Simulation summary

[r2SCAN] Mg2Ti3O8 [P63mc]: shear modulus = 69.7 GPa, Young's modulus = 181 GPa, Poisson ratio = 0.30, density = 3.76 g/cm³, hydrostatic bulk modulus = 144 GPa, universal anisotropy index = 1.2
[r2SCAN+U shifted to the HSE06 gap] Ga2CoTeO6 [C2/c]: refractive index at long wavelengths = 2.05, electronic permittivity = 4.19, refractive index at 589 nm = 2.10, birefringence at long wavelengths = 0.099, birefringence at 589 nm = 0.112, Abbe number = 25
[r2SCAN+U] CuMgP2O7 [P21/c]: mean Bader charge (Cu) = 1.34 e, mean Bader charge (Mg) = 1.79 e, mean Bader charge (P) = 3.90 e, mean Bader charge (O) = -1.56 e
[r2SCAN] Au5Zr [P-62m]: interband ε2 (0.5 eV) = 58, interband ε2 (0.75 eV) = 26, interband ε2 (1 eV) = 13, interband ε2 (1.25 eV) = 11, interband ε2 (1.5 eV) = 11, interband ε2 (2 eV) = 17